Crystal, Symmetry, Functional, Remark, Formation energy referenced to the R3 phases of Mg3Al2Se6 and Ca3Al2Se6 [meV/atom]
CaMg2Al2Se6, #1, rSCAN, doubtful: it includes the strain energy of another functional's geometry, 17.93